{"compound": "PdPt₃Zn₄", "space_group": "P4/mmm", "method": "HISS", "volume [Å³/atom]": 14.1}
{"compound": "Ca₂Hg₂SiGe", "space_group": "P6̄m2", "method": "DFT-PBEsol", "lowest optical phonon at the zone centre (negative if imaginary) [cm⁻¹]": -83.02}
{"compound": "Pd₂In₃", "space_group": "P3̄m1", "system": "+2.4% uniaxial deformation along [0001]", "method": "BLYP", "density of states within about 0.2 eV of the Fermi level [states/eV per atom]": 0.298, "uniaxial stress, positive in tension [GPa]": 1.536}
{"compound": "RbAg₅", "space_group": "P6/mmm", "method": "r2SCAN+SOC", "volume [Å³/atom]": 22.5}
{"compound": "MgHg₂Te₃", "space_group": "I4̄m2", "system": "in the CdHg₂Te₃ lattice", "method": "PBEsol+D3(BJ)", "calculated band gap [eV]": 0.00}
{"compound": "Sr₃ZnO₄", "space_group": "Cmmm", "method": "DFT (LDA)", "electron effective mass [m_e]": 0.29}
{"compound": "Ag2O3", "space_group": "Fdd2", "system": "-3% biaxial strain in the (100) plane", "method": "DFT-PBEsol", "lowest optical phonon at the zone centre (negative if imaginary) [cm⁻¹]": 105.0}
{"compound": "WC-type ZrSe", "method": "vdW-DF", "density of states within about 0.2 eV of the Fermi level [states/eV per atom]": 0.107}
{"compound": "BaH₂CdO₂Cl₂", "space_group": "P3m1", "method": "DFT (r2SCAN)", "hole mass (harmonic mean over directions) [m_e]": 2.854}
{"compound": "La6LuScO2", "space_group": "Fm-3m", "system": "+1% biaxial strain in the (001) plane, other dimensions held", "method": "MACE-MPA-0 (machine-learned potential)", "energy relative to the unstrained cell [meV/atom]": 2.036, "mean in-plane stress, positive in tension [GPa]": 1.173}
{"compound": "Ta₄Mo", "space_group": "R3̄m", "method": "LAK", "density of states within about 0.2 eV of the Fermi level [states/eV per atom]": 1.010}
{"compound": "Ga3AlN2P2", "space_group": "P3m1", "method": "PET-OMat-S (machine-learned potential)", "formation energy [eV/atom]": -0.31}
{"compound": "Co₂Ni₄Pt₃", "space_group": "C2/m", "method": "DFT-PBEsol", "bulk modulus [GPa]": 246}
{"compound": "TaCuGeSi", "space_group": "P4/nmm", "method": "HSEsol", "calculated band gap [eV]": 0.00}
{"compound": "WTaAl₁₀", "space_group": "P312", "method": "DFT-PBEsol", "resistivity at 300 K [μΩ cm]": 17.5}
{"compound": "In₃GaP₃As", "space_group": "R3m", "method": "hybrid DFT (HSE06)", "formation energy [eV/atom]": -0.35}